Calculated properties

Q: What does Stillinger-Weber (force field) give for CdHg2S5Zn2 (I-4m2, No. 119)?
A: The lowest q = 0 optical phonon frequency ν_opt (minus sign if imaginary) is 44.23 1/cm.

Q: What does DFT (PBEsol) give for Nb2Ru (P4/mmm)?
A: The lowest q = 0 optical phonon frequency ν_opt (minus sign if imaginary) is 78.76 1/cm.

Task: estimate the DFT (PBEsol) result for Al4As4InSb (R3m, No. 160) ((11-20)-plane biaxial strain: -1%).
Answer: lowest q = 0 optical phonon frequency ν_opt (minus sign if imaginary) 35.73 1/cm

Q: What does optB88-vdW give for rock-salt InSe (Fm-3m) (+2.25% biaxial strain in the (001) plane, other dimensions held)?
A: The lowest q = 0 optical phonon frequency ν_opt (minus sign if imaginary) is 67.06 1/cm.

Task: estimate the SevenNet-0 (machine-learned potential) result for paramontroseite VO2 (Pnma) (+2.4% biaxial strain in the (010) plane).
Answer: lowest q = 0 optical phonon frequency ν_opt (minus sign if imaginary) -68.61 1/cm

Task: estimate the PBEsol+SOC result for Al2AsIn2Sb3 (P3m1, No. 156).
Answer: lowest q = 0 optical phonon frequency ν_opt (minus sign if imaginary) 30.33 1/cm

Q: What does DFT (PBEsol) give for Cs2MgPbTe4 (I-42m)?
A: The lowest q = 0 optical phonon frequency ν_opt (minus sign if imaginary) is 33.38 1/cm.

Task: estimate the DFT (PBEsol) result for C5TiW4 (Amm2, No. 38).
Answer: lowest q = 0 optical phonon frequency ν_opt (minus sign if imaginary) 145.5 1/cm, electron-phonon coupling parameter 0.706 and electron mean free path λ (300 K) 3.032 nm